Simulation summary

Crystal, Symmetry, System, Theory, Remark, Formation energy [eV per atom]
CoPt₃, P4/mmm, -, WC, -, -0.06
Sb₂SrTa, R-3m, -, revTPSS, doubtful: it includes the strain energy of another functional's geometry, -0.32
Cs₂F₆LiRh, Fm-3m, -, DFT-PBEsol, -, -2.39
Ca₃OTe₂, P-3m1, -, DFT-r2SCAN, -, -2.04
Al₆As₃In₂P₅, P3m1, -, DFT-HSE06, doubtful: it includes the strain energy of another functional's geometry, -0.57
Al₂CoCu, Cmme, -, DFT-PBEsol, -, -0.41
VPt3Se6Te2, P3m1, -, SOGGA, doubtful: it includes the strain energy of another functional's geometry, -0.41
InGa2Al3As6, P3m1, -, optB86b-vdW, doubtful: it includes the strain energy of another functional's geometry, -0.35
SnTe3, P4/nmm, started as P4/nmm, DFT (LDA), -, -0.10
As₄CoFe₄, I4/m, -, DFT-r2SCAN, "doubtful: a missing or small moment may come from starting with too little spin, or none", 0.10
PdRuSi, P4/nmm, -, DFT (LDA), doubtful: it includes the strain energy of another functional's geometry, -0.30
Bi₃In₃Pd, I4mm, -, OFR2, doubtful: it includes the strain energy of another functional's geometry, -0.04
Pt₄S, P-42₁c, -, DFT-r2SCAN, -, 0.12
Ni₇PdPtRu₃, Fmmm, -, DFT-PBEsol, -, 0.15
C₁₈H₁₀Cl₂Bi₂, P2₁/c, -, vdW-DF3-opt2, doubtful: it includes the strain energy of another functional's geometry, 0.14
C10Cl4N4S4, P21/c, -, SCAN+rVV10, doubtful: it includes the strain energy of another functional's geometry, 0.06
PbPd₄Sc₄Sn, P4/mbm, -, DFT-PBEsol, -, -0.85
okayamalite (B₂Ca₂O₇Si), -, -, DFT-PBEsol, -, -2.96
Ba2Pd2Ag, C2/c, -, DFT (LDA), -, -0.50
B₄CrMgMn₂, Pmmm, -, SevenNet-l3i5 (machine-learned potential), -, -0.39
GeTe₃, P2₁/m, -, rev-vdW-DF2, -, 0.02
CoLiN, Pmn2₁, -, SevenNet-0 (machine-learned potential), -, -0.31
BaPt₄Y, F-43m, -, DFT-PBEsol, -, -0.85
AlIrLiNb, F-43m, -, PET-OMat-S+D3(BJ) (machine-learned potential), -, -0.70